{"formula": "hexagonal GaN", "sg": "P63mc", "case": "interstitial Mg atom at an edge-type threading dislocation (a-type), Burgers vector 1/3⟨11-20⟩, line along [0001], glide plane (1-100), core structure: 8 ring, one defect per 10.4 Å of line", "xc": "dielectric-dependent r2SCAN hybrid on r2SCAN geometries", "remark": "the same calculation in r2SCAN missed its lab check in Si; the clean core has a lower form, which was corrected for; the core shifts or is rebuilt, so it depends on the defects' spacing", "dislocation binding energy with the Fermi level at the middle of the band gap, positive if attractive, defect charge +2 in the bulk and +1 at the dislocation core [eV]": 3.99}
{"formula": "hexagonal SiC", "sg": "P63mc", "case": "interstitial Al at the core of the basal 30° Shockley partial dislocation with Si core atoms, 4H polytype, Burgers vector 1/3⟨1-100⟩, line along ⟨11-20⟩, glide plane (0001), core structure: glide set, with its core atoms paired along the line, one defect per 12.3 Å of line", "xc": "HSE06 on r2SCAN geometries", "remark": "the same calculation in r2SCAN missed its lab check in Si", "segregation energy to the dislocation with EF at VBM + 0.72 eV, sign chosen so that positive means attraction [eV]": 1.36, "segregation energy to the dislocation with EF at VBM + 2.96 eV, sign chosen so that positive means attraction [eV]": 3.37}
{"formula": "GaAs", "sg": "F-43m", "case": "Au on Ga's site at the Ga core of the Frank partial of vacancy type, Burgers vector 1/3⟨111⟩, line along ⟨110⟩, fault plane (111), lowest core structure found, one defect per 16.0 Å of line", "xc": "HSE06 on r2SCAN geometries", "remark": "the same calculation in r2SCAN missed its lab check in Si", "segregation energy to the dislocation with EF at VBM + 0.1 eV, sign chosen so that positive means attraction [eV]": 2.12, "segregation energy to the dislocation with EF at VBM + 1.22 eV, sign chosen so that positive means attraction [eV]": 1.16}
{"formula": "cubic Si", "sg": "Fd-3m", "case": "palladium replacing silicon at the Shockley partial of 30° character, Burgers vector 1/6⟨112⟩, line along ⟨110⟩, glide plane (111), core structure: glide set, with its core atoms paired along the line, one defect per 15.4 Å of line", "xc": "r2SCAN meta-GGA", "remark": "this method missed its lab check", "segregation energy to the dislocation with EF at VBM + 0.14 eV, sign chosen so that positive means attraction [eV]": 1.10, "segregation energy to the dislocation with EF at VBM + 0.73 eV, sign chosen so that positive means attraction [eV]": 1.31}